With r2SCAN with hybrid band edges, we obtain for a-La0.6Si0.4O1.46N0.16 on top of gallium nitride (remark: a learned potential made the glass) a hole barrier of 0.0270 eV. Calculations on C2/m Ni3Sn4(100) on Pnma BaCu2S2(100) with r2SCAN+rVV10 yield a shortest distance across of 2.17 Å and an interface dipole of -0.498 eV.